First-principles data

Task: estimate the r2SCAN+rVV10 result for the band of the Si-O stretch of OH bonded to Si (mixed with the bend of OH bonded to Si; motion of the slab's own bonds; 5 modes per cell) at the reacting site before the step O-H* + Ir(EtCp)(cod) → O-Ir(cod)* + EtCpH (cod = 1,5-cyclooctadiene) on hydroxylated (101) face of α-cristobalite SiO2 with 4.9 OH nm⁻² present as single silanols (1.6 nm² cell) (remark: such values missed their lab check in r2SCAN+rVV10).
Answer: harmonic wavenumber of the band's lowest mode 891 cm-1 and harmonic wavenumber of the band's highest mode 957 cm-1